We ran r2SCAN+rVV10 on monoclinic (P21/c) Hf0.5Zr0.5O2 with Tb on 6.25% of the cation sites and compensating vacancies on 1.56% of the O sites (stress-free, one quasi-random Hf15Zr15Tb2O63 cell) and found that its Z*(Tb), mean is 3.94 e, its Z*(Hf), mean is 5.14 e, its Z*(Zr), mean is 5.23 e and its Z*(O), mean is -2.59 e.